DFT results

amorphous In-Ga-Zn oxide (In:Ga:Zn = 1:1:2), O atom (bonded to 1 In, 1 Ga and 2 Zn; to 1 In, 1 Ga and 1 Zn without the defect; 3.52 Å from the defect) at an O vacancy (charge +2; the missing O was bonded to 1 In and 3 Zn; nearest metals Zn at 2.0 Å, Zn at 2.0 Å, Zn at 2.3 Å, In at 2.4 Å and In at 3.3 Å) by LAK on r²SCAN geometries (remark: such values missed their lab check; a learned potential made the glass; includes a lasting rearrangement of the glass) → electric quadrupole coupling constant C_Q of the O-17 nucleus 3.26 MHz
a-InGaZnO4 (low density, 4.75 g/cc), O atom (bonded to 3 In and 1 Zn; 3.17 Å from the defect) at an O vacancy holding one H (charge +1; as H on metal; the missing O was bonded to 3 In; nearest metals In at 2.0 Å, In at 2.2 Å, In at 2.3 Å, Ga at 3.2 Å and Zn at 3.6 Å) by r2SCAN (remark: such values missed their lab check; a learned potential made the glass) → electric quadrupole coupling constant C_Q of the O-17 nucleus 2.65 MHz, EFG asymmetry parameter η 0.42
amorphous indium gallium oxide with an atomic In:Ga ratio of 2:1, O atom (neighbours Ga at 1.89 Å (which has 4 O), In at 2.07 Å (4 O), In at 2.13 Å (5 O); 2.08 Å from the defect) at an O vacancy holding one H (charge +1; as H on metal; the missing O was bonded to 3 In and 1 Ga; nearest metals In at 2.1 Å, Ga at 2.1 Å, In at 2.4 Å, In at 2.6 Å and In at 3.3 Å) by LAK on r²SCAN geometries (remark: such values missed their lab check; a learned potential made the glass) → electric quadrupole coupling constant C_Q of the O-17 nucleus 4.81 MHz, EFG asymmetry parameter η 0.84
amorphous indium zinc oxide with an atomic In:Zn ratio of 1:5, O atom (bonded to 4 Zn; 3.19 Å from the defect) at interstitial H (charge -1; as H on metal; nearest metals Zn at 1.6 Å, Zn at 1.7 Å, Zn at 2.7 Å, Zn at 2.7 Å and Zn at 2.8 Å) by LAK on r²SCAN geometries (remark: such values missed their lab check; a learned potential made the glass; usually not the lowest form at this charge; the sign means little, as η is near 1) → electric quadrupole coupling constant C_Q of the O-17 nucleus -3.02 MHz
amorphous In-Ga-Zn oxide (In:Ga:Zn = 1:2:1), O atom (bonded to 2 Ga and 1 Zn; 2.57 Å from the defect) at an O vacancy (charge +2; the missing O was bonded to 2 Ga and 1 Zn; nearest metals Zn at 2.2 Å, Ga at 2.3 Å, Ga at 2.6 Å, Zn at 3.3 Å and Zn at 3.5 Å) by LAK on r²SCAN geometries (remark: such values missed their lab check; a learned potential made the glass) → electric quadrupole coupling constant C_Q of the O-17 nucleus 5.66 MHz
amorphous In-Ga-Zn oxide (In:Ga:Zn = 1:3:2), O atom (bonded to 2 Ga and 1 Zn; 3.06 Å from the defect) at an O vacancy holding one H (charge +1; as H on metal; the missing O was bonded to 2 Ga and 1 Zn; nearest metals Ga at 1.7 Å, Zn at 1.9 Å, Ga at 2.1 Å, Ga at 2.9 Å and In at 3.5 Å) by LAK on r²SCAN geometries (remark: such values missed their lab check; a learned potential made the glass) → electric quadrupole coupling constant C_Q of the O-17 nucleus 5.41 MHz
amorphous oxide with a metal composition of In:Ga:Zn = 1:4:1, O atom (bonded to 2 Ga and 1 Zn; 2.68 Å from the defect) at an O vacancy holding one H (charge +1; as H on metal; the missing O was bonded to 1 In and 2 Ga; nearest metals Zn at 2.0 Å, In at 2.3 Å, Ga at 2.7 Å, Ga at 3.1 Å and Ga at 3.4 Å) by LAK on r²SCAN geometries (remark: such values missed their lab check; a learned potential made the glass; includes a lasting rearrangement of the glass) → electric quadrupole coupling constant C_Q of the O-17 nucleus 5.91 MHz
amorphous gallium zinc oxide with an atomic Ga:Zn ratio of 5:1, O atom (neighbours Ga at 1.88 Å (which has 4 O), Ga at 1.98 Å (4 O), Ga at 2.05 Å (5 O), Zn at 2.15 Å (4 O); 3.74 Å from the defect) at an O vacancy holding one H (charge -1; as H on metal; the missing O was bonded to 3 Ga; nearest metals Ga at 1.3 Å, Ga at 2.0 Å, Ga at 2.4 Å, Ga at 3.0 Å and Ga at 3.5 Å) by LAK on r²SCAN geometries (remark: such values missed their lab check; a learned potential made the glass; metals trap two of the electrons, and in HSE06 such forms are almost never as stable as charge +1) → electric quadrupole coupling constant C_Q of the O-17 nucleus 2.12 MHz, EFG asymmetry parameter η 0.63